Simulation summary

According to optB88-vdW, Cs₂PdHgCl₆(100) (#139) (t_film = 11.1 Å) (remark: doubtful: it includes the strain energy of another functional's geometry) has a surface energy of 0.31 J/m2.

At the r2SCAN meta-GGA level, SiGe₂N₄(010) (#11) (t_film = 7.6 Å) shows a surface energy of 2.49 J/m2.

According to r2SCAN meta-GGA, Y₄Zr₃O₁₂(101̄1) (#148) (t_film = 9.6 Å) has a surface energy of 1.44 J/m2.

At the DFT-LDA level, ordered Mg₀.₂Hg₀.₈Se₀.₂Te₀.₈(010) (#44) (t_film = 6.8 Å) (remark: doubtful: it includes the strain energy of another functional's geometry) shows a surface energy of 0.38 J/m2.

According to HISS, RbTlCdSe₂(010) (#12) (t_film = 6.6 Å) (remark: doubtful: it includes the strain energy of another functional's geometry) has a surface energy of 0.30 J/m2.

At the SevenNet-0 (machine-learned potential) level, the (100) surface of In2GaAl2As5 (C2) (4.6 Å film) shows a surface energy of 0.65 J/m2.

According to r2SCAN meta-GGA, CoNi₂Sn₄(001) (#12) (t_film = 5.0 Å) has a surface energy of 0.90 J/m2.

At the PET-MAD-S 1.6 (machine-learned potential) level, Cd₂HgS₂Se(010) (#44) (t_film = 4.2 Å) shows a surface energy of 0.29 J/m2.